With r2SCAN+D3(BJ), we obtain for Al2SeSBrCl (Pm) (1 + 1 superlattice) a threshold energy for strong absorption (10 per micrometer) of 4.953 eV, a R(589 nm) of 12.80 %, an index of refraction n for 589 nm light of 2.114, an extinction coefficient k at 589 nm of 0.000, an index of refraction n for 193 nm light of 2.694 and an extinction coefficient k at 193 nm of 1.615.
Calculations on Al2SeSCl2 (Pm) with TPSS yield a threshold energy for strong absorption (10 per micrometer) of 4.689 eV, a R(589 nm) of 12.65 %, an index of refraction n for 589 nm light of 2.104, an extinction coefficient k at 589 nm of 0.000, an index of refraction n for 193 nm light of 2.241 and an extinction coefficient k at 193 nm of 1.524.
Calculations on Al2S2Te (I41md) with HSE06 yield a threshold energy for strong absorption (10 per micrometer) of 3.835 eV, a R(589 nm) of 16.84 %, an index of refraction n for 589 nm light of 2.392, an extinction coefficient k at 589 nm of 0.000, an index of refraction n for 193 nm light of 2.765 and an extinction coefficient k at 193 nm of 1.761.
With PBEsol, we obtain for Ga2SSe2 (I41md) a threshold energy for strong absorption (10 per micrometer) of 2.917 eV, a R(589 nm) of 24.20 %, an index of refraction n for 589 nm light of 2.931, an extinction coefficient k at 589 nm of 0.115, an index of refraction n for 193 nm light of 1.779 and an extinction coefficient k at 193 nm of 2.125.
Calculations on ordered AlSb0.5As0.5 (P-421m) (superlattice with 2/2 periodicity) with sX-LDA yield a threshold energy for strong absorption (10 per micrometer) of 2.632 eV, a R(589 nm) of 31.68 %, an index of refraction n for 589 nm light of 3.574, an extinction coefficient k at 589 nm of 0.065, an index of refraction n for 193 nm light of 1.212 and an extinction coefficient k at 193 nm of 2.401.
Calculations on scheelite HfGeO4 with HSE06 yield a threshold energy for strong absorption (10 per micrometer) of 6.583 eV, a R(589 nm) of 10.96 %, an index of refraction n for 589 nm light of 1.990, an extinction coefficient k at 589 nm of 0.000, an index of refraction n for 193 nm light of 2.534 and an extinction coefficient k at 193 nm of 0.039.
Calculations on CuBSeS (P-4) (superlattice with 2/2 periodicity) with GW (G0W0 from r2SCAN) yield a threshold energy for strong absorption (10 per micrometer) of 3.318 eV, a R(589 nm) of 25.55 %, an index of refraction n for 589 nm light of 3.044, an extinction coefficient k at 589 nm of 0.000, an index of refraction n for 193 nm light of 2.469 and an extinction coefficient k at 193 nm of 1.089.
Calculations on NbBiO4 (Cmc21) with M06 yield a threshold energy for strong absorption (10 per micrometer) of 5.134 eV, a R(589 nm) of 15.64 %, an index of refraction n for 589 nm light of 2.308, an extinction coefficient k at 589 nm of 0.000, an index of refraction n for 193 nm light of 3.093 and an extinction coefficient k at 193 nm of 1.330.